bare Cu(111) versus amorphous SiO2 with 4.1 OH per nm², initial uptake of methoxo(methyl)bis(methylcyclopentadienyl)hafnium after the inhibitor aniline (100 Pa; a full layer wherever it stays), precursor at 10 Pa; transition-state theory on r2SCAN+rVV10 (no better than guessing on published processes) (remark: this method missed its lab check on sticking probabilities; first steps on ideal surfaces, not a film's selectivity; one patch of a glass that a learned potential made; the limits are for a further step that takes 1 s or no time; the reference surface relaxed to a lower form; the slab has a lower form; this approach missed its lab check on selectivity; uptake on Cu(111) may be too low); lower limit of log10 of the uptake rate on Cu(111) over that on SiO2 (350 °C) -4.3; upper limit of log10 of the uptake rate on Cu(111) over that on SiO2 (350 °C) 0.0